{"compound": "ZrTi3N4", "space_group": "Pm-3m", "system": "Hf substituting for Zr, 1 in 4", "method": "DFT-PBEsol", "D(E) averaged from about 0.4 eV below to about 0.4 eV above EF [states/eV per atom]": 0.409}
{"compound": "GaAlNP", "space_group": "R3m", "method": "PET-MAD-S 1.6 (machine-learned potential)", "elastic stiffness c44 [GPa]": 55.28}
{"compound": "InBiPBr", "system": "sheet, biaxially strained in-plane by +2%", "method": "revTPSS", "remark": "doubtful", "workfunction [eV]": 4.80}
{"compound": "tavorite-type FeSO4F", "space_group": "C2/c", "method": "DFT-PBEsol", "remark": "not the ground state", "mean atomic volume [Å3/atom]": 12.1}